DFT results

crystal  system  method  remark  result
interstitial H near the interface of SiO2 on the polar faces of Al0.25Ga0.75N  1.5 Å into amorphous SiO2 from interface 1 (metal-polar Al0.25Ga0.75N(0001)/SiO2), bonded to 1 O at charge +1 and to 1 Ga at charge -1  HSE  one site in one model; a metastable level; the H stays a proton, with its electrons on the stack's own atoms; this method missed its lab check  Et − Ev (+1/0), Al0.25Ga0.75N 3.43 eV; E_CBM(Al0.25Ga0.75N) − ε(+1/0) 0.29 eV; (+1/0) charge transition level above the a-SiO2 VBM 4.43 eV; (+1/0) charge transition level below the CBM of amorphous SiO2 3.05 eV; Et − Ev (0/-1), Al0.25Ga0.75N 1.66 eV; E_CBM(Al0.25Ga0.75N) − ε(0/-1) 2.06 eV
Al_Si near the interface of the Si3N4-capped polar faces of Al0.25Ga0.75N  d = 1.7 Å into a-Si3N4 from the metal-polar (0001) Al0.25Ga0.75N interface (#1), 4 N nearest neighbours  HISS  one site in one model; the same calculation in HSE06 missed its lab check  Et − Ev (0/-1), Al0.25Ga0.75N 1.62 eV
N vacancy plus H close to the interface between Al2O3 and the (0001) face of Al0.25Ga0.75N  1.5 Å deep in Al0.25Ga0.75N, interface 1, Ga-face (0001) Al0.25Ga0.75N/Al2O3  r²SCAN  one site in one model; one charge is only metastable; includes a wider rearrangement of the stack; its depth differs with its charge; the same calculation in HSE06 missed its lab check  Et − Ev (0/-1), Al0.25Ga0.75N 3.20 eV; Et − Ev (0/-2), Al0.25Ga0.75N 3.14 eV; Et − Ev (-1/-2), Al0.25Ga0.75N 3.09 eV